{"compound": "In₂H₂O₂SeS", "space_group": "Pm", "method": "HLE16", "remark": "doubtful", "hole eff. mass (directional harmonic avg.) [m_0]": 0.778}
{"compound": "Ba₃NAs", "space_group": "P6₃/mmc", "method": "PBEsol", "remark": "doubtful", "ε_∞ (isotropic average)": 11.08, "static refractive index n(0) averaged over directions": 3.328}
{"compound": "SrMgS2O8", "space_group": "P-3m1", "method": "LDA", "E_form [eV per atom]": -2.52}
{"compound": "BaAu₂O₄", "space_group": "I4₁/a", "method": "PBEsol", "E_form [eV per atom]": -1.15}